Relaxed structures from a DFT study of Mo substituting for Al at the Σ5 (310)[001] symmetric tilt grain boundary in L12 Al3Sc

They can include metastable forms and reference structures, such as a clean host or a free molecule. Learned potentials proposed many of the starting structures, and made any amorphous part.

A periodic cell (Al131MoSc44), relaxed in r2SCAN with the first 24 atoms held:
176
Lattice="8.1732 0 0 4.0866 12.923 0 0 0 29.1493" pbc="T T T"
Al 3.065 8.679 0.652
Al 7.152 8.679 0.652
Al 3.065 2.18 0.864
Al 7.152 2.18 0.864
Al 1.022 0.281 1.239
Al 5.108 0.281 1.239
Al 5.108 6.674 1.205
Al 9.195 6.674 1.205
Al 3.065 4.714 1.862
Al 7.152 4.714 1.862
Sc 7.152 11.267 1.947
Sc 11.238 11.267 1.947
Al 3.065 8.885 27.265
Al 7.152 8.885 27.265
Al 3.065 2.257 27.366
Al 7.152 2.257 27.366
Sc 5.108 10.694 28.375
Sc 9.195 10.694 28.375
Al 7.152 12.734 28.604
Al 11.238 12.734 28.604
Sc 5.108 3.984 28.725
Sc 9.195 3.984 28.725
Al 3.065 6.12 28.768
Al 7.152 6.12 28.768
Al 5.108 9.311 2.433
Al 9.195 9.312 2.433
Al 1.022 2.921 2.504
Al 5.109 2.918 2.505
Sc 3.065 7.357 3.218
Sc 7.152 7.357 3.217
Al 3.067 0.921 3.258
Al 7.151 0.922 3.258
Al 5.108 5.429 3.853
Al 9.195 5.43 3.853
Al 5.108 11.908 3.853
Al 9.194 11.909 3.852
Sc 3.066 3.518 4.539
Sc 7.152 3.519 4.54
Al 7.149 9.949 4.49
Al 11.239 9.949 4.491
Al 5.108 8.015 5.149
Al 9.195 8.016 5.149
Al 1.022 1.565 5.155
Al 5.109 1.564 5.16
Al 3.065 6.081 5.817
Al 7.151 6.082 5.817
Sc 7.15 12.542 5.792
Sc 11.238 12.542 5.792
Al 5.107 10.597 6.442
Al 9.195 10.596 6.44
Al 5.108 4.148 6.475
Al 9.195 4.15 6.473
Al 3.063 2.202 7.112
Al 7.152 2.202 7.112
Sc 3.065 8.655 7.109
Sc 7.149 8.655 7.109
Al 1.02 0.266 7.737
Al 5.106 0.263 7.739
Al 5.107 6.72 7.749
Al 9.194 6.721 7.747
Sc 3.061 4.783 8.425
Sc 7.152 4.784 8.425
Al 7.155 11.242 8.378
Al 11.231 11.242 8.378
Al 5.106 9.293 9.048
Al 9.193 9.286 9.049
Al 1.02 2.841 9.069
Al 5.106 2.841 9.069
Sc 3.068 0.89 9.673
Sc 7.144 0.891 9.672
Al 3.06 7.356 9.748
Al 7.152 7.356 9.748
Al 5.106 11.9 10.311
Al 5.106 5.457 10.365
Al 9.193 5.465 10.369
Al 9.192 11.889 10.358
Sc 7.153 9.947 10.921
Sc 11.232 9.948 10.921
Al 3.065 3.43 11.019
Al 7.149 3.429 11.018
Al 1.02 1.499 11.652
Al 5.107 1.483 11.677
Al 5.106 8.055 11.765
Al 9.193 8.063 11.776
Al 7.14 12.469 12.317
Al 11.246 12.469 12.316
Sc 3.069 6.017 12.37
Sc 7.145 6.018 12.371
Al 5.107 4.02 12.689
Al 9.193 4.033 12.695
Al 5.107 10.653 12.797
Al 9.193 10.634 12.92
Sc 3.063 2.216 13.8
Sc 7.151 2.216 13.802
Al 1.02 0.172 14.041
Al 5.108 0.11 14.089
Al 9.195 6.743 14.21
Al 5.108 6.809 14.192
Sc 3.042 8.954 14.183
Sc 7.175 8.954 14.184
Al 5.108 4.237 15.225
Al 9.197 4.198 15.238
Al 5.107 10.744 15.462
Mo 9.197 10.791 15.624
Al 3.076 6.245 15.78
Al 7.14 6.244 15.78
Al 7.181 12.573 15.791
Al 11.209 12.575 15.794
Al 5.109 8.213 16.44
Al 9.195 8.247 16.425
Sc 1.022 1.618 16.507
Sc 5.107 1.632 16.513
Al 3.06 3.599 17.008
Al 7.157 3.598 17.006
Al 7.159 10.038 17.094
Al 11.23 10.039 17.096
Sc 5.109 5.549 17.794
Sc 9.195 5.592 17.765
Al 5.108 12.007 17.847
Al 9.195 12.016 17.872
Al 3.056 1.02 18.43
Al 7.16 1.022 18.43
Al 3.071 7.512 18.396
Al 7.146 7.511 18.396
Al 1.023 2.978 19.043
Al 5.109 2.974 19.058
Sc 5.108 9.421 19.098
Sc 9.195 9.417 19.095
Al 3.059 4.916 19.706
Al 7.158 4.915 19.706
Al 7.141 11.364 19.745
Al 11.248 11.364 19.745
Sc 1.022 0.395 20.389
Sc 5.109 0.382 20.367
Al 5.109 6.856 20.377
Al 9.195 6.851 20.381
Al 3.067 2.332 21.002
Al 7.149 2.332 21.002
Al 3.065 8.775 21.042
Al 7.153 8.775 21.042
Sc 5.109 4.279 21.667
Sc 9.196 4.268 21.671
Al 5.108 10.715 21.682
Al 9.194 10.715 21.687
Al 3.064 6.207 22.313
Al 7.154 6.207 22.313
Al 7.154 12.657 22.309
Al 11.237 12.658 22.309
Al 1.021 1.686 22.945
Al 5.109 1.684 22.941
Sc 5.109 8.136 22.996
Sc 9.195 8.138 22.998
Al 3.066 3.634 23.613
Al 7.152 3.634 23.613
Al 7.153 10.075 23.643
Al 11.239 10.075 23.644
Sc 5.108 12.032 24.243
Al 5.109 5.566 24.313
Al 9.195 5.565 24.315
Sc 9.196 12.03 24.251
Al 3.067 1.027 24.879
Al 7.152 1.027 24.878
Al 3.066 7.458 24.939
Al 7.152 7.458 24.939
Sc 1.022 2.966 25.484
Sc 5.109 2.969 25.484
Al 5.108 9.484 25.588
Al 9.195 9.484 25.59
Al 7.151 11.401 26.225
Al 11.239 11.402 26.226
Al 3.064 4.861 26.34
Al 7.152 4.861 26.339
Al 1.022 0.446 26.895
Al 5.108 0.447 26.895
Sc 5.109 6.898 26.942
Sc 9.195 6.9 26.941

A periodic cell (Al131MoSc44), relaxed in r2SCAN with the first 24 atoms held:
176
Lattice="8.1732 0 0 4.0866 12.923 0 0 0 29.1493" pbc="T T T"
Al 3.065 8.679 0.652
Al 7.152 8.679 0.652
Al 3.065 2.18 0.864
Al 7.152 2.18 0.864
Al 1.022 0.281 1.239
Al 5.108 0.281 1.239
Al 5.108 6.674 1.205
Al 9.195 6.674 1.205
Al 3.065 4.714 1.862
Al 7.152 4.714 1.862
Sc 7.152 11.267 1.947
Sc 11.238 11.267 1.947
Al 3.065 8.885 27.265
Al 7.152 8.885 27.265
Al 3.065 2.257 27.366
Al 7.152 2.257 27.366
Sc 5.108 10.694 28.375
Sc 9.195 10.694 28.375
Al 7.152 12.734 28.604
Al 11.238 12.734 28.604
Sc 5.108 3.984 28.725
Sc 9.195 3.984 28.725
Al 3.065 6.12 28.768
Al 7.152 6.12 28.768
Al 5.109 9.309 2.434
Al 9.195 9.309 2.434
Al 1.022 2.915 2.507
Al 5.108 2.916 2.506
Sc 3.065 7.352 3.22
Sc 7.152 7.351 3.219
Al 3.066 0.917 3.259
Al 7.154 0.917 3.259
Al 5.108 5.423 3.857
Al 9.195 5.423 3.856
Al 5.108 11.902 3.854
Al 9.195 11.902 3.854
Sc 3.066 3.509 4.543
Sc 7.152 3.51 4.543
Al 7.151 9.941 4.492
Al 11.238 9.941 4.493
Al 1.022 1.555 5.162
Al 5.109 1.556 5.162
Al 5.108 8.005 5.152
Al 9.195 8.005 5.153
Al 3.065 6.07 5.821
Al 7.151 6.071 5.82
Sc 7.151 12.534 5.793
Sc 11.238 12.532 5.795
Al 5.108 10.585 6.443
Al 9.194 10.585 6.443
Al 5.108 4.138 6.478
Al 9.194 4.137 6.478
Al 3.064 2.188 7.119
Al 7.151 2.187 7.119
Sc 3.063 8.641 7.116
Sc 7.151 8.642 7.113
Al 1.02 0.251 7.743
Al 5.107 0.251 7.743
Al 5.108 6.704 7.753
Al 9.193 6.704 7.753
Sc 3.064 4.765 8.431
Sc 7.15 4.765 8.428
Al 7.15 11.228 8.376
Al 11.237 11.227 8.381
Al 1.019 2.824 9.079
Al 5.108 2.825 9.079
Al 5.106 9.273 9.053
Al 9.193 9.273 9.053
Sc 3.063 0.871 9.687
Sc 7.15 0.868 9.689
Al 3.063 7.336 9.758
Al 7.15 7.335 9.753
Al 5.105 11.876 10.319
Al 9.193 11.876 10.32
Al 5.107 5.444 10.376
Al 9.191 5.444 10.376
Sc 7.149 9.935 10.916
Sc 11.236 9.93 10.927
Al 3.064 3.414 11.027
Al 7.151 3.41 11.028
Al 1.019 1.481 11.675
Al 5.109 1.482 11.675
Al 5.114 8.034 11.775
Al 9.185 8.035 11.775
Al 11.236 12.443 12.348
Al 7.15 12.455 12.33
Sc 3.064 6 12.383
Sc 7.15 5.996 12.391
Al 5.109 4.005 12.694
Al 9.194 4.006 12.694
Al 5.118 10.637 12.818
Al 9.182 10.637 12.817
Sc 3.063 2.209 13.804
Sc 7.151 2.2 13.826
Al 1.028 0.154 14.075
Al 5.1 0.155 14.075
Sc 7.152 8.932 14.145
Al 5.113 6.801 14.229
Al 9.19 6.8 14.229
Sc 3.064 8.912 14.197
Al 5.13 4.239 15.223
Al 9.176 4.237 15.224
Al 5.02 10.687 15.464
Al 9.28 10.688 15.464
Al 3.066 6.187 15.787
Al 7.152 6.256 15.798
Al 7.152 12.595 15.879
Al 11.237 12.593 15.922
Sc 1.036 1.675 16.524
Sc 5.095 1.676 16.524
Al 4.998 8.237 16.462
Al 9.306 8.236 16.464
Al 3.067 3.62 17.001
Al 7.152 3.608 17.023
Al 7.151 10.005 17.037
Mo 11.237 10.097 17.101
Sc 5.115 5.568 17.783
Sc 9.19 5.567 17.783
Al 5.019 11.985 17.807
Al 9.287 11.984 17.809
Al 3.065 7.574 18.342
Al 3.065 1.028 18.427
Al 7.151 1.059 18.43
Al 7.152 7.513 18.363
Al 1.022 2.99 19.062
Al 5.111 2.991 19.061
Sc 5.125 9.415 19.108
Sc 9.178 9.415 19.11
Al 11.237 11.352 19.642
Al 3.065 4.931 19.71
Al 7.151 4.927 19.714
Al 7.15 11.393 19.679
Sc 1.03 0.406 20.365
Sc 5.102 0.405 20.364
Al 5.094 6.858 20.373
Al 9.21 6.858 20.373
Al 3.065 2.35 21.008
Al 7.151 2.348 21.003
Al 3.065 8.777 21.044
Al 7.152 8.792 21.032
Sc 5.108 4.292 21.675
Sc 9.197 4.292 21.676
Al 5.093 10.736 21.664
Al 9.209 10.736 21.665
Al 3.066 6.218 22.323
Al 7.152 6.219 22.315
Al 7.152 12.671 22.297
Al 11.238 12.671 22.289
Al 1.027 1.699 22.939
Al 5.103 1.699 22.939
Sc 5.109 8.149 22.99
Sc 9.194 8.15 22.991
Al 3.066 3.644 23.616
Al 7.152 3.644 23.615
Al 7.152 10.088 23.636
Al 11.239 10.084 23.635
Sc 5.105 12.041 24.234
Sc 9.198 12.041 24.234
Al 5.111 5.575 24.315
Al 9.193 5.575 24.316
Al 3.066 1.034 24.87
Al 7.152 1.035 24.868
Al 3.066 7.465 24.937
Al 7.153 7.468 24.936
Sc 1.021 2.972 25.486
Sc 5.108 2.973 25.486
Al 5.109 9.492 25.584
Al 9.193 9.492 25.584
Al 7.151 11.406 26.22
Al 11.238 11.406 26.219
Al 3.065 4.866 26.34
Al 7.151 4.866 26.339
Al 1.02 0.447 26.891
Al 5.109 0.448 26.891
Sc 5.109 6.905 26.942
Sc 9.194 6.905 26.942

A periodic cell (Al131MoSc44), relaxed in r2SCAN with the first 24 atoms held:
176
Lattice="8.1732 0 0 4.0866 12.923 0 0 0 29.1493" pbc="T T T"
Al 3.065 8.679 0.652
Al 7.152 8.679 0.652
Al 3.065 2.18 0.864
Al 7.152 2.18 0.864
Al 1.022 0.281 1.239
Al 5.108 0.281 1.239
Al 5.108 6.674 1.205
Al 9.195 6.674 1.205
Al 3.065 4.714 1.862
Al 7.152 4.714 1.862
Sc 7.152 11.267 1.947
Sc 11.238 11.267 1.947
Al 3.065 8.885 27.265
Al 7.152 8.885 27.265
Al 3.065 2.257 27.366
Al 7.152 2.257 27.366
Sc 5.108 10.694 28.375
Sc 9.195 10.694 28.375
Al 7.152 12.734 28.604
Al 11.238 12.734 28.604
Sc 5.108 3.984 28.725
Sc 9.195 3.984 28.725
Al 3.065 6.12 28.768
Al 7.152 6.12 28.768
Al 5.108 9.31 2.432
Al 9.195 9.31 2.433
Al 1.022 2.916 2.506
Al 5.109 2.918 2.505
Sc 3.065 7.354 3.218
Sc 7.152 7.353 3.218
Al 3.065 0.919 3.258
Al 7.152 0.919 3.259
Al 5.108 5.425 3.853
Al 9.195 5.424 3.853
Al 5.107 11.905 3.852
Al 9.195 11.905 3.852
Sc 3.065 3.511 4.543
Sc 7.153 3.511 4.542
Al 7.151 9.945 4.488
Al 11.237 9.946 4.49
Al 5.108 8.01 5.147
Al 9.195 8.011 5.147
Al 1.02 1.559 5.163
Al 5.109 1.56 5.163
Al 3.065 6.074 5.818
Al 7.151 6.074 5.818
Sc 7.151 12.541 5.787
Sc 11.237 12.538 5.794
Al 5.108 10.593 6.436
Al 9.194 10.593 6.436
Al 5.109 4.139 6.478
Al 9.194 4.139 6.477
Al 3.064 2.192 7.119
Al 7.151 2.192 7.126
Sc 3.064 8.65 7.109
Sc 7.151 8.65 7.105
Al 1.018 0.263 7.744
Al 5.109 0.263 7.744
Al 5.107 6.712 7.745
Al 9.194 6.712 7.746
Sc 3.063 4.772 8.428
Sc 7.15 4.776 8.425
Al 7.15 11.242 8.364
Al 11.237 11.242 8.379
Al 5.105 9.283 9.034
Al 9.195 9.283 9.035
Al 1.014 2.829 9.077
Al 5.113 2.829 9.076
Sc 3.063 0.876 9.693
Sc 7.15 0.869 9.73
Al 3.064 7.349 9.746
Al 7.151 7.345 9.739
Al 5.115 11.886 10.316
Al 9.184 11.886 10.316
Al 5.107 5.461 10.369
Al 9.191 5.462 10.368
Sc 7.151 9.94 10.881
Sc 11.236 9.951 10.907
Al 3.064 3.43 11.021
Al 7.15 3.435 11.022
Al 1.028 1.496 11.679
Al 5.101 1.497 11.68
Al 5.111 8.055 11.751
Al 9.188 8.056 11.752
Sc 3.064 6.021 12.385
Sc 7.151 6.023 12.387
Al 7.15 12.446 12.366
Al 11.236 12.386 12.473
Al 5.098 4.029 12.681
Al 9.203 4.03 12.681
Al 5.136 10.628 12.762
Al 9.166 10.627 12.764
Sc 3.063 2.229 13.805
Sc 7.151 2.276 13.799
Al 1.008 0.214 14.066
Al 5.118 0.215 14.067
Sc 3.065 9.008 14.142
Al 5.108 6.859 14.201
Al 9.194 6.86 14.2
Sc 7.149 9.01 14.155
Al 5.101 4.31 15.207
Al 9.203 4.312 15.207
Al 5.05 10.781 15.4
Al 9.251 10.78 15.402
Mo 11.236 12.524 15.725
Al 3.064 6.303 15.78
Al 7.152 6.321 15.785
Al 7.152 12.655 15.799
Al 5.099 8.271 16.449
Al 9.208 8.271 16.449
Sc 0.979 1.693 16.464
Sc 5.148 1.694 16.465
Al 3.064 3.625 16.991
Al 7.151 3.679 16.997
Al 7.15 10.106 17.069
Al 11.237 10.122 17.097
Sc 5.105 5.611 17.786
Sc 9.198 5.612 17.787
Al 5 12.03 17.769
Al 9.302 12.031 17.768
Al 7.151 0.974 18.335
Al 3.064 0.998 18.368
Al 3.064 7.544 18.418
Al 7.152 7.536 18.407
Al 1.002 2.985 19.033
Al 5.127 2.986 19.033
Sc 5.12 9.425 19.133
Sc 9.183 9.426 19.133
Al 3.065 4.924 19.705
Al 7.152 4.932 19.709
Al 7.151 11.381 19.705
Al 11.238 11.366 19.743
Sc 1.031 0.391 20.353
Sc 5.099 0.391 20.352
Al 5.106 6.857 20.389
Al 9.198 6.857 20.389
Al 3.064 2.338 20.979
Al 7.152 2.33 20.987
Al 3.065 8.792 21.054
Al 7.152 8.782 21.052
Sc 5.108 4.268 21.663
Sc 9.195 4.268 21.663
Al 5.111 10.732 21.686
Al 9.192 10.732 21.687
Al 3.065 6.208 22.313
Al 7.152 6.208 22.312
Al 7.152 12.666 22.302
Al 11.239 12.661 22.298
Al 1.026 1.685 22.934
Al 5.104 1.686 22.934
Sc 5.109 8.143 23
Sc 9.195 8.143 23
Al 3.066 3.631 23.607
Al 7.152 3.63 23.606
Al 7.152 10.085 23.642
Al 11.239 10.085 23.64
Sc 5.109 12.037 24.25
Al 5.11 5.565 24.311
Al 9.194 5.565 24.312
Sc 9.195 12.038 24.25
Al 3.066 1.03 24.872
Al 7.153 1.03 24.871
Al 3.066 7.458 24.937
Al 7.153 7.459 24.939
Sc 1.022 2.967 25.483
Sc 5.108 2.967 25.483
Al 5.108 9.488 25.59
Al 9.195 9.487 25.59
Al 7.151 11.404 26.226
Al 11.238 11.404 26.225
Al 3.065 4.861 26.336
Al 7.152 4.862 26.336
Al 1.022 0.448 26.895
Al 5.108 0.448 26.895
Sc 5.108 6.898 26.941
Sc 9.195 6.898 26.94

A periodic cell (Al131MoSc44), relaxed in r2SCAN with the first 24 atoms held:
176
Lattice="8.1732 0 0 4.0866 12.923 0 0 0 29.1493" pbc="T T T"
Al 3.065 8.679 0.652
Al 7.152 8.679 0.652
Al 3.065 2.18 0.864
Al 7.152 2.18 0.864
Al 1.022 0.281 1.239
Al 5.108 0.281 1.239
Al 5.108 6.674 1.205
Al 9.195 6.674 1.205
Al 3.065 4.714 1.862
Al 7.152 4.714 1.862
Sc 7.152 11.267 1.947
Sc 11.238 11.267 1.947
Al 3.065 8.885 27.265
Al 7.152 8.885 27.265
Al 3.065 2.257 27.366
Al 7.152 2.257 27.366
Sc 5.108 10.694 28.375
Sc 9.195 10.694 28.375
Al 7.152 12.734 28.604
Al 11.238 12.734 28.604
Sc 5.108 3.984 28.725
Sc 9.195 3.984 28.725
Al 3.065 6.12 28.768
Al 7.152 6.12 28.768
Al 5.108 9.308 2.434
Al 9.195 9.308 2.434
Al 1.023 2.916 2.504
Al 5.109 2.914 2.505
Sc 3.065 7.35 3.219
Sc 7.152 7.35 3.219
Al 3.066 0.914 3.258
Al 7.152 0.914 3.258
Al 5.108 5.42 3.855
Al 9.195 5.42 3.855
Al 5.107 11.898 3.853
Al 9.194 11.897 3.853
Sc 3.066 3.506 4.539
Sc 7.153 3.506 4.54
Al 7.15 9.938 4.491
Al 11.238 9.938 4.491
Al 1.022 1.55 5.157
Al 5.109 1.551 5.157
Al 5.108 8 5.151
Al 9.195 8.001 5.152
Al 3.065 6.066 5.818
Al 7.151 6.066 5.818
Sc 7.15 12.527 5.792
Sc 11.238 12.527 5.792
Al 5.108 10.577 6.441
Al 9.195 10.578 6.439
Al 5.108 4.131 6.472
Al 9.195 4.132 6.473
Al 3.066 2.183 7.113
Al 7.15 2.183 7.113
Sc 3.063 8.634 7.114
Sc 7.151 8.635 7.115
Al 1.021 0.244 7.737
Al 5.107 0.246 7.736
Al 5.108 6.698 7.751
Al 9.195 6.696 7.752
Sc 3.065 4.759 8.424
Sc 7.148 4.759 8.423
Al 7.153 11.218 8.377
Al 11.235 11.218 8.377
Al 1.02 2.821 9.07
Al 5.107 2.819 9.072
Al 5.107 9.262 9.052
Al 9.194 9.262 9.054
Sc 3.063 0.863 9.676
Sc 7.15 0.863 9.676
Al 3.063 7.325 9.756
Al 7.15 7.325 9.755
Al 5.107 11.866 10.313
Al 9.194 11.867 10.311
Al 5.105 5.429 10.373
Al 9.193 5.434 10.365
Sc 7.149 9.92 10.923
Sc 11.238 9.921 10.923
Al 3.065 3.404 11.016
Al 7.149 3.403 11.016
Al 1.021 1.479 11.652
Al 5.109 1.47 11.656
Al 5.106 8.019 11.783
Al 9.193 8.011 11.775
Al 7.147 12.444 12.318
Al 11.242 12.445 12.318
Sc 3.07 5.984 12.38
Sc 7.145 5.986 12.377
Al 5.109 3.98 12.697
Al 9.193 4.001 12.684
Al 5.107 10.624 12.811
Al 9.194 10.636 12.787
Sc 3.06 2.172 13.794
Sc 7.156 2.172 13.795
Al 1.022 0.144 14.041
Al 5.108 0.118 14.056
Al 9.194 6.84 14.239
Sc 3.047 8.909 14.203
Sc 7.17 8.91 14.206
Al 5.108 6.768 14.259
Al 5.107 4.247 15.229
Al 9.2 4.226 15.205
Al 5.108 10.702 15.474
Al 9.193 10.674 15.472
Al 3.012 6.347 15.842
Al 7.204 6.346 15.841
Al 7.153 12.628 15.838
Al 11.239 12.629 15.838
Sc 1.024 1.654 16.512
Sc 5.109 1.69 16.505
Al 5.109 8.2 16.496
Mo 9.193 8.248 16.481
Al 3.06 3.639 16.981
Al 7.158 3.639 16.978
Al 7.18 9.983 17.08
Al 11.207 9.985 17.081
Sc 5.108 5.572 17.791
Sc 9.195 5.555 17.774
Al 5.11 12.022 17.838
Al 9.195 12.054 17.838
Al 3.067 1.052 18.426
Al 7.151 1.051 18.426
Al 3.012 7.535 18.366
Al 7.203 7.534 18.366
Al 1.022 2.994 19.055
Al 5.109 2.999 19.058
Sc 5.108 9.436 19.121
Sc 9.193 9.466 19.131
Al 3.061 4.941 19.71
Al 7.155 4.942 19.71
Al 7.146 11.389 19.718
Al 11.243 11.389 19.717
Sc 1.022 0.402 20.363
Sc 5.109 0.409 20.369
Al 5.108 6.867 20.371
Al 9.195 6.863 20.39
Al 3.065 2.349 21.005
Al 7.151 2.35 21.005
Al 3.063 8.788 21.029
Al 7.152 8.79 21.029
Sc 5.108 4.296 21.669
Sc 9.195 4.286 21.681
Al 5.108 10.74 21.678
Al 9.195 10.741 21.686
Al 3.064 6.218 22.319
Al 7.151 6.218 22.32
Al 7.154 12.677 22.307
Al 11.237 12.677 22.307
Al 1.022 1.697 22.942
Al 5.109 1.7 22.943
Sc 5.108 8.154 22.98
Sc 9.195 8.154 22.994
Al 3.067 3.646 23.614
Al 7.15 3.646 23.614
Al 7.153 10.092 23.64
Al 11.238 10.092 23.64
Sc 5.109 12.044 24.246
Sc 9.196 12.045 24.249
Al 5.109 5.577 24.313
Al 9.194 5.576 24.317
Al 3.067 1.036 24.874
Al 7.152 1.036 24.874
Al 3.068 7.469 24.933
Al 7.151 7.469 24.933
Sc 1.022 2.974 25.483
Sc 5.108 2.975 25.486
Al 5.108 9.492 25.586
Al 9.194 9.493 25.589
Al 7.15 11.407 26.224
Al 11.239 11.407 26.224
Al 3.065 4.867 26.34
Al 7.153 4.866 26.339
Al 1.022 0.45 26.895
Al 5.108 0.451 26.895
Sc 5.108 6.904 26.943
Sc 9.195 6.905 26.939

A periodic cell (Al131MoSc44), relaxed in r2SCAN with the first 24 atoms held:
176
Lattice="8.1732 0 0 4.0866 12.923 0 0 0 29.1493" pbc="T T T"
Al 3.065 8.679 0.652
Al 7.152 8.679 0.652
Al 3.065 2.18 0.864
Al 7.152 2.18 0.864
Al 1.022 0.281 1.239
Al 5.108 0.281 1.239
Al 5.108 6.674 1.205
Al 9.195 6.674 1.205
Al 3.065 4.714 1.862
Al 7.152 4.714 1.862
Sc 7.152 11.267 1.947
Sc 11.238 11.267 1.947
Al 3.065 8.885 27.265
Al 7.152 8.885 27.265
Al 3.065 2.257 27.366
Al 7.152 2.257 27.366
Sc 5.108 10.694 28.375
Sc 9.195 10.694 28.375
Al 7.152 12.734 28.604
Al 11.238 12.734 28.604
Sc 5.108 3.984 28.725
Sc 9.195 3.984 28.725
Al 3.065 6.12 28.768
Al 7.152 6.12 28.768
Al 5.108 9.311 2.434
Al 9.195 9.311 2.434
Al 1.023 2.918 2.506
Al 5.109 2.918 2.506
Sc 3.065 7.355 3.22
Sc 7.152 7.355 3.219
Al 3.066 0.919 3.259
Al 7.152 0.919 3.259
Al 5.109 5.427 3.856
Al 9.195 5.426 3.855
Al 5.108 11.905 3.854
Al 9.194 11.904 3.854
Sc 3.066 3.515 4.543
Sc 7.153 3.515 4.542
Al 7.151 9.945 4.492
Al 11.237 9.946 4.493
Al 1.022 1.56 5.159
Al 5.108 1.56 5.16
Al 5.109 8.011 5.152
Al 9.195 8.011 5.153
Al 3.065 6.077 5.82
Al 7.151 6.077 5.82
Sc 7.151 12.538 5.794
Sc 11.238 12.538 5.794
Al 5.108 10.59 6.442
Al 9.194 10.591 6.442
Al 5.108 4.145 6.476
Al 9.195 4.146 6.476
Al 3.063 2.196 7.117
Al 7.153 2.195 7.117
Sc 3.064 8.649 7.116
Sc 7.151 8.649 7.115
Al 1.021 0.259 7.741
Al 5.107 0.258 7.741
Al 5.108 6.713 7.751
Al 9.194 6.714 7.752
Sc 3.064 4.776 8.429
Sc 7.15 4.776 8.428
Al 7.151 11.234 8.378
Al 11.236 11.234 8.378
Al 1.021 2.833 9.075
Al 5.106 2.831 9.074
Al 5.106 9.28 9.056
Al 9.194 9.282 9.058
Sc 3.063 0.877 9.681
Sc 7.15 0.877 9.681
Al 3.063 7.349 9.753
Al 7.151 7.349 9.753
Al 5.107 11.884 10.313
Al 9.193 11.886 10.325
Al 5.106 5.454 10.368
Al 9.192 5.45 10.371
Sc 7.151 9.947 10.926
Sc 11.235 9.948 10.927
Al 3.063 3.42 11.02
Al 7.152 3.42 11.02
Al 1.021 1.497 11.668
Al 5.108 1.498 11.659
Al 5.107 8.049 11.771
Al 9.193 8.048 11.776
Al 7.151 12.461 12.343
Al 11.235 12.461 12.343
Sc 3.068 6.002 12.372
Sc 7.147 6.002 12.373
Al 5.108 4.008 12.688
Al 9.194 4.016 12.693
Al 5.106 10.654 12.815
Al 9.194 10.654 12.838
Sc 3.059 2.208 13.802
Sc 7.155 2.211 13.803
Al 1.019 0.16 14.073
Al 5.108 0.196 14.064
Sc 3.078 8.909 14.149
Sc 7.138 8.907 14.148
Al 5.108 6.8 14.202
Al 9.196 6.781 14.192
Al 9.197 4.248 15.225
Al 5.111 4.267 15.218
Al 5.108 10.733 15.486
Al 9.193 10.722 15.488
Al 3.063 6.244 15.78
Al 7.156 6.244 15.779
Al 7.188 12.647 15.937
Al 11.205 12.645 15.941
Al 9.198 8.193 16.427
Sc 1.023 1.678 16.525
Sc 5.109 1.685 16.503
Al 5.109 8.212 16.451
Al 3.06 3.615 17.013
Al 7.159 3.616 17.012
Al 7.192 10.084 17.113
Al 11.197 10.084 17.112
Sc 5.11 5.577 17.789
Sc 9.196 5.562 17.792
Al 5.11 12.033 17.848
Mo 9.197 12.005 17.757
Al 3.102 0.968 18.407
Al 7.116 0.971 18.408
Al 3.07 7.517 18.394
Al 7.149 7.518 18.394
Al 1.023 2.972 19.063
Al 5.111 2.998 19.072
Sc 5.109 9.417 19.113
Sc 9.195 9.404 19.097
Al 7.199 11.392 19.642
Al 11.193 11.392 19.64
Al 3.067 4.928 19.723
Al 7.151 4.927 19.723
Sc 1.023 0.393 20.372
Sc 5.11 0.405 20.377
Al 9.196 6.849 20.385
Al 5.109 6.859 20.383
Al 3.067 2.335 20.996
Al 7.15 2.335 20.995
Al 3.068 8.799 21.035
Al 7.151 8.799 21.035
Sc 5.109 4.285 21.681
Sc 9.195 4.269 21.67
Al 5.11 10.732 21.661
Al 9.194 10.724 21.68
Al 3.064 6.215 22.308
Al 7.154 6.214 22.309
Al 7.155 12.653 22.29
Al 11.237 12.653 22.29
Al 1.022 1.685 22.936
Al 5.109 1.686 22.941
Sc 9.195 8.148 22.993
Sc 5.109 8.151 22.988
Al 3.067 3.638 23.613
Al 7.15 3.637 23.613
Al 7.153 10.083 23.641
Al 11.239 10.083 23.642
Sc 5.108 12.035 24.231
Sc 9.196 12.035 24.247
Al 5.109 5.572 24.315
Al 9.194 5.57 24.313
Al 3.068 1.028 24.872
Al 7.151 1.029 24.872
Al 3.066 7.465 24.934
Al 7.153 7.465 24.934
Sc 1.022 2.966 25.48
Sc 5.109 2.97 25.484
Al 5.108 9.49 25.585
Al 9.195 9.488 25.59
Al 7.149 11.403 26.22
Al 11.24 11.403 26.221
Al 3.063 4.862 26.336
Al 7.153 4.863 26.336
Al 1.022 0.445 26.891
Al 5.108 0.449 26.895
Sc 5.108 6.9 26.94
Sc 9.195 6.902 26.939
